Computed values

Calculations on hexagonal Al4NbZr [P6/mmm, #191] with PBEsol (remark: doubtful: the cell and its end members may not have kept one structure) yield an enthalpy of mixing ΔH_mix from the P6/mmm end members NbAl2 and ZrAl2 of 37.93 meV/atom.